Computed values

When orthorhombic Ti$_{3}$Rh$_{2}$NiGaAl$_{2}$ in Amm2 is calculated with r2SCAN, the unit-cell edge length a is 3.019 Å, the lattice parameter b is 12.21 Å, the c lattice constant is 7.107 Å, the ρ is 6.741 g/cm3 and the average nearest-neighbor distance is 2.537 Å.